Computed values

Compound & Space group & Case & Method & Remark & Result & experimental value \\
\hline
Al & Im-3m & - & vdW-DF-cx & doubtful: the cell is unstable against strain in DFT & elastic constant C11 41.00 GPa; elastic constant C12 81.35 GPa; elastic constant C44 44.03 GPa & - \\
CuRuIrNi & F-43m & - & PET-OMat-S (machine-learned potential) & - & elastic constant C11 150.6 GPa; elastic constant C12 275.4 GPa; elastic constant C44 106.8 GPa & - \\
RhPtAl2 & P4/mmm & - & MACE-MPA-0 (machine-learned potential) & - & elastic constant C11 170.0 GPa; elastic constant C12 190.8 GPa; elastic constant C13 178.0 GPa; elastic constant C33 243.8 GPa; elastic constant C44 82.66 GPa & - \\
AuCoPtSn & F-43m & - & MACE-MPA-0 (machine-learned potential) & - & elastic constant C11 108.7 GPa; elastic constant C12 148.6 GPa; elastic constant C44 21.43 GPa & - \\
Na4PNF2 & P3m1 & - & PET-MAD-S 1.6 (machine-learned potential) & - & elastic constant C11 -5.01 GPa; elastic constant C12 92.20 GPa; elastic constant C13 13.10 GPa; elastic constant C33 58.81 GPa; elastic constant C44 -138.7 GPa & - \\
CuTa & Pm-3m & - & EAM (force field) & - & elastic constant C11 155.8 GPa; elastic constant C12 161.1 GPa; elastic constant C44 98.67 GPa & - \\
Cd2AsCl & R-3m & - & PET-OMat-S (machine-learned potential) & - & elastic constant C11 62.16 GPa; elastic constant C12 38.00 GPa; elastic constant C13 30.35 GPa; elastic constant C33 49.03 GPa; elastic constant C44 4.29 GPa & - \\
CuPdNiGa & F-43m & - & SevenNet-l3i5 (machine-learned potential) & - & elastic constant C11 165.9 GPa; elastic constant C12 169.1 GPa; elastic constant C44 65.92 GPa & - \\
gamma-nickel & - & - & PBE & - & elastic constant C11 270.2 GPa; elastic constant C12 153.6 GPa; elastic constant C44 127.8 GPa; Poisson's ratio (Hill average) 0.291; longitudinal speed of sound in a polycrystal 5.992 km/s; transverse speed of sound in a polycrystal 3.251 km/s & C11 = 245 GPa (fcc), C12 = 150.8 GPa (fcc), C44 = 124.2 GPa (single crystal, 298 K), Poisson's ratio = 0.312 (fcc), longitudinal speed of sound = 6040 m/s (298 K), transverse speed of sound = 3 km/s (isotropic) \\
Ti2YScO6 & P3m1 & - & MACE-MPA-0 (machine-learned potential) & - & elastic constant C11 214.3 GPa; elastic constant C12 185.5 GPa; elastic constant C13 131.0 GPa; elastic constant C33 224.7 GPa; elastic constant C44 86.92 GPa & - \\
InB3P4 & R3m & - & GFN1-xTB (tight binding) & - & elastic constant C11 210.3 GPa; elastic constant C12 68.70 GPa; elastic constant C13 7.46 GPa; elastic constant C33 37.65 GPa; elastic constant C44 -1.98 GPa & - \\
ScBPAs & R3m & - & MACE-MPA-0 (machine-learned potential) & - & elastic constant C11 80.76 GPa; elastic constant C12 25.98 GPa; elastic constant C13 32.18 GPa; elastic constant C33 188.7 GPa; elastic constant C44 -11.05 GPa & - \\
Hf2As2S & P-3m1 & - & PBE & - & elastic constant C11 108.3 GPa; elastic constant C12 25.35 GPa; elastic constant C13 1.37 GPa; elastic constant C33 9.47 GPa; elastic constant C44 -3.88 GPa & - \\
Hf2NbTiO8 & I-42m & - & MACE-MPA-0+D3(BJ) (machine-learned potential) & - & elastic constant C11 440.7 GPa; elastic constant C12 150.5 GPa; elastic constant C13 122.4 GPa; elastic constant C33 370.6 GPa; elastic constant C44 16.91 GPa & - \\
InGaBi2 & P4/mmm & - & SevenNet-0 (machine-learned potential) & - & elastic constant C11 38.82 GPa; elastic constant C12 38.82 GPa; elastic constant C13 38.56 GPa; elastic constant C33 45.89 GPa; elastic constant C44 -7.47 GPa & - \\
Pt4AgPdSn2 & R3m & - & PET-OMat-S (machine-learned potential) & - & elastic constant C11 208.7 GPa; elastic constant C12 149.5 GPa; elastic constant C13 114.6 GPa; elastic constant C33 219.8 GPa; elastic constant C44 6.41 GPa & - \\
IrNiGeSi & P4mm & - & SevenNet-0 (machine-learned potential) & - & elastic constant C11 167.7 GPa; elastic constant C12 190.4 GPa; elastic constant C13 105.3 GPa; elastic constant C33 275.9 GPa; elastic constant C44 24.28 GPa & - \\
CsCl-type HfIr & - & - & PBEsol & doubtful: the cell is unstable against strain in DFT & elastic constant C11 182.5 GPa; elastic constant C12 238.7 GPa; elastic constant C44 76.63 GPa & - \\
ScNaSn & F-43m & - & PBE & doubtful: the cell is unstable against strain in DFT & elastic constant C11 26.58 GPa; elastic constant C12 42.86 GPa; elastic constant C44 8.66 GPa & - \\
Dion–Jacobson layered perovskite CsCa2Nb3O10 & P4/mmm & - & PBE & doubtful: the cell is unstable against strain in DFT & elastic constant C11 260.6 GPa; elastic constant C12 33.12 GPa; elastic constant C13 40.81 GPa; elastic constant C33 99.67 GPa; elastic constant C44 -11.87 GPa & - \\
AuCu2Pt & F-43m & - & SevenNet-l3i5 (machine-learned potential) & - & elastic constant C11 121.4 GPa; elastic constant C12 159.8 GPa; elastic constant C44 37.02 GPa & - \\
Ga2InHf2N5 & R-3m & - & SevenNet-l3i5 (machine-learned potential) & - & elastic constant C11 281.1 GPa; elastic constant C12 163.3 GPa; elastic constant C13 48.42 GPa; elastic constant C33 170.1 GPa; elastic constant C44 -28.48 GPa & - \\
Pb2HgSTe2 & P3m1 & on the lattice of Cd2HgSTe2 & PET-MAD-S 1.6 (machine-learned potential) & - & elastic constant C11 34.03 GPa; elastic constant C12 61.16 GPa; elastic constant C13 42.49 GPa; elastic constant C33 58.60 GPa; elastic constant C44 -85.25 GPa & - \\
lanthanum scandate & P3m1 & - & SevenNet-l3i5 (machine-learned potential) & doubtful: the cell is unstable against strain in DFT & elastic constant C11 162.5 GPa; elastic constant C12 129.4 GPa; elastic constant C13 56.46 GPa; elastic constant C33 100.3 GPa; elastic constant C44 48.13 GPa & - \\